Formula, Symmetry, Theory, Remark, Result
FeGa₂S₄, I4̄2m, r2SCAN and HSE06, signs depend on the cell's orientation, piezoelectric coefficient d14 -1.6 pC/N; piezoelectric coefficient d36 1.3 pC/N
MgGaAlTe3Se, P1, r2SCAN+rVV10 and r2SCAN, signs depend on the cell's orientation, piezoelectric coefficient d21 1.2 pC/N; piezoelectric coefficient d22 -1.3 pC/N; piezoelectric coefficient d23 0.0 pC/N; piezoelectric coefficient d24 0.8 pC/N; piezoelectric coefficient d25 3.4 pC/N; piezoelectric coefficient d26 -0.1 pC/N
Cu6GeWS8, P63mc, r2SCAN, signs depend on the cell's orientation, piezoelectric coefficient d15 0.1 pC/N; piezoelectric coefficient d31 -0.1 pC/N; piezoelectric coefficient d33 0.1 pC/N
Ti₂Ni₂GaBi, I4̄2d, r2SCAN, signs depend on the cell's orientation, piezoelectric coefficient d14 7.1 pC/N; piezoelectric coefficient d36 8.3 pC/N
Ag₂GeTe₂Se, Cmc2₁, r2SCAN+rVV10 and r2SCAN, signs depend on the cell's orientation, piezoelectric coefficient d15 -4.4 pC/N; piezoelectric coefficient d24 5.7 pC/N; piezoelectric coefficient d31 4.6 pC/N; piezoelectric coefficient d32 -3.9 pC/N; piezoelectric coefficient d33 -3.9 pC/N
Ge2TeSe, Pmc21, r2SCAN+rVV10 and r2SCAN, signs depend on the cell's orientation, piezoelectric coefficient d15 -355 pC/N; piezoelectric coefficient d24 -409 pC/N; piezoelectric coefficient d31 -13.3 pC/N; piezoelectric coefficient d32 11.7 pC/N; piezoelectric coefficient d33 -2.2 pC/N
RhSi₃P₃, P2₁, r2SCAN, signs depend on the cell's orientation, piezoelectric coefficient d14 -0.4 pC/N; piezoelectric coefficient d16 -0.1 pC/N; piezoelectric coefficient d21 0.4 pC/N; piezoelectric coefficient d22 0.0 pC/N; piezoelectric coefficient d23 -0.1 pC/N; piezoelectric coefficient d25 0.4 pC/N
HfZr₂Ni₄Bi₄, I4̄2m, r2SCAN, signs depend on the cell's orientation, piezoelectric coefficient d14 -2.6 pC/N; piezoelectric coefficient d36 -2.1 pC/N